DFT results

- Ge2Se7W (space group P2): r²SCAN+rVV10 formation energy per atom -0.33 eV per atom
- La2N2S2Si (space group Pmmn): r²SCAN+rVV10 formation energy per atom -1.73 eV per atom
- CaLa2Se6Zr (space group P21/c): r²SCAN+rVV10 formation energy per atom -2.09 eV per atom
- AgPtSe2 (space group R3m): r²SCAN+rVV10 formation energy per atom -0.14 eV per atom
- LiMnSe2 (space group Pnnm): r2SCAN meta-GGA B_0 44 GPa
- AlLiO8Se2 (space group C2): r2SCAN meta-GGA shear elastic modulus 9 GPa, E 23 GPa
- Bi3Pd5Sc2 (space group R-3m): r²SCAN+rVV10 volume 19.4 Å³/atom
- (001)-oriented BiHgNa3O surface (space group Cmcm): r2SCAN meta-GGA specific surface energy 0.33 J/m^2
- Ni2Pd5Zn (space group I4/mmm), double counting: fixed, kelvin: 600: PBEsol+DMFT at 600 K with a fixed double counting, paramagnetic DMFT gap in the paramagnetic phase 0.0 eV, DMFT mass renormalization 1.80, DMFT Sommerfeld coefficient C_el/T per formula unit 49.4 mJ/(mol K²), largest persistent on-site moment along one axis in the paramagnetic DMFT solution 0.60 μB, maximum root-mean-square z component of the instantaneous local moment in DMFT 1.07 μB
- (111)-oriented L12 Co3Pt surface: r2SCAN meta-GGA specific surface energy 2.06 J/m^2
- Bi2CaSe3Te (space group C2/m): r2SCAN meta-GGA formation energy per atom -0.90 eV per atom
- Ca2OSe (space group Pmmm): r2SCAN meta-GGA total magnetic moment per atom 0.00 μ_B/atom